Compound  Space group  System  Functional  Calculated bandgap [eV]  experimental value
HgMg3S2Se2  P3m1  -  DFT-HSE06  2.20  -
monoclinic ordered W0.25Mo0.75S1.25Se0.75  Pm  under +2.25% shear between [010] and [001]  PBE0@PBE  1.87  -
orthorhombic LaSbAs2I2  Pmm2  at 4 GPa  DFT-HSE06  0.00  -
trigonal PbZn5S6  P3m1  with the lattice vectors of CdZn5S6  PBE0  2.46  -
monoclinic PdNiGe2  P21/m  +1.5% biaxial strain parallel to (010)  DFT-PBEsol  0.00  -
monoclinic NbV3Si3Ge  Pm  with the lattice vectors of NbTi3Si3Ge  DFT-PBEsol  0.00  -
hexagonal ordered Mg0.25Cd0.75  P-6m2  -  DFT-PBE  0.00  Mg0.25Cd0.75 (DO_19, P63/mmc): band gap = 0 eV (a metal, no gap)
rhombohedral SnTiN2  R-3m  -  LAK  0.00  -